Calculated properties

Ni₄CaP₂ [P4₂/mnm, no. 136] / r2SCAN meta-GGA / Ca 3d PDOS at E_F (states/eV/Ca atom): 0.28 / Ni 3d PDOS at E_F (states/eV/Ni atom): 0.74 / P 3p PDOS at E_F (states/eV/P atom): 0.44
LiTl2AgTe2 [Ibam] / r2SCAN+rVV10 / occupied Te 5s band center relative to the valence band maximum: -10.73 eV / number of electrons in occupied 5p states per Te atom: 4.7 / occupied Te 5p band center relative to the valence band maximum: -2.03 eV
PtNi₂Co₂ [C2/m, no. 12] / r2SCAN meta-GGA / volume per atom: 11.7 A^3/atom
Sc2Ir6B [Fm-3m] / r2SCAN meta-GGA / calculated E_g^SOC: 0.00 eV
Mo₆VTi₂ [C2/m, no. 12] / r2SCAN meta-GGA / elastic constant C11: 290 GPa / elastic constant C12: 164 GPa / elastic constant C13: 193 GPa / elastic constant C22: 314 GPa / elastic constant C23: 178 GPa / elastic constant C33: 298 GPa
Zn₄Au₈Sr [I4/mmm, no. 139] / r2SCAN meta-GGA / average Sr Bader charge: 1.45 e / average Au Bader charge: -0.45 e / average Zn Bader charge: 0.53 e
Rb₂Co(SO₄)₂·6H₂O [P2₁/c, no. 14] / HSE06 hybrid DFT / largest absolute integrated magnetization in any Co atomic sphere: 2.65 Bohr magnetons
NbS [P-6m2] / r2SCAN meta-GGA / ε″ (interband, 3 eV): 21 / ε″ (interband, 5 eV): 5.7
IrTi [Cmcm, no. 63] / r2SCAN meta-GGA / N(E_F): 0.73 per eV per atom
MgBeSe2 [Cm] / r2SCAN meta-GGA / average Bader volume per Mg atom: 6.7 Å³ / average Bader volume per Be atom: 2.5 Å³ / average Bader volume per Se atom: 38.2 Å³
CoIn4 [Im-3m] / r2SCAN meta-GGA / absorption cross section per unit volume of a small sphere in water from 400 to 700 nm: 14 μm²/μm³ / absorption cross section per unit volume of a small sphere in water from 700 to 1350 nm: 6.2 μm²/μm³
MgCsAs [P4/nmm, no. 129] / r2SCAN+rVV10 / shortest Mg–As distance: 2.72 angstrom / shortest Cs–As distance: 3.65 angstrom
Ga₇Sr₈ [P2₁3, no. 198] / r2SCAN meta-GGA / relative change in magnetic moment per unit volumetric strain, (dM/M)/(dV/V): -0.01 / bulk modulus (K): 31.2 GPa
K₂Fe₃(P₂O₇)₂·2H₂O [P2₁/c, no. 14] / HSE06 hybrid DFT / largest absolute integrated magnetization in any Fe atomic sphere: 3.52 Bohr magnetons
GaGeTe [R-3m] / r2SCAN+rVV10 / average Ga Bader charge: 0.56 e / average Ge Bader charge: -0.07 e / average Te Bader charge: -0.50 e
C₂₄H₂₈Co₂ [P1̄, no. 2] / r2SCAN+rVV10 / calculated lowest direct bandgap: 1.26 eV